Simulation summary

We ran HSE06 ΔSCF on r²SCAN+rVV10 geometries on a surface O atom (bonded to 2 Hf, and to Si of the adsorbate; 0.1 Å below the adsorbate-free surface's top heavy atom) beside reacted SiF4 (split into F3Si (on Hf and O) and F (on Hf)) on fluorinated monoclinic HfO$_{2}$(001) with 7.6 × 10¹⁴ bridging F atoms/cm² (coverage 0.95 per nm²) (remark: its lab check passed, but had no case like this; one of several forms of this termination; the surface is metastable, as it has a lower form; other products may be lower) and found that its binding energy E$_{b}$ of the oxygen 1s level with respect to the vacuum level of the surface without adsorbates (calibrated to one measured line) is 538.19 eV and its O 1s relative binding energy (substrate line set to zero) is 1.71 eV.